DFT results

Task: estimate the r2SCAN+rVV10 on rescaled PBEsol geometries result for the close-packed step edges (alternating A/B) on the (0001) face of titanium in P63/mmc (no reconstruction, monolayer-high) (remark: this method missed its lab check; run without spin, though a magnetic state lies lower).
Answer: line energy of an isolated step (extrapolated from terraces 5.0 to 13.8 Å wide) 74.4 meV/Å